Simulation summary

According to r2SCAN meta-GGA, amorphous SiO2/largely crystalline HfO2 with an oxide layer of 50% C and 50% Ta (remark: a learned potential made the glass; the threshold shift missed its lab check) has an energy difference ΔE per cation relative to the parent oxide crystal of 0.117 eV.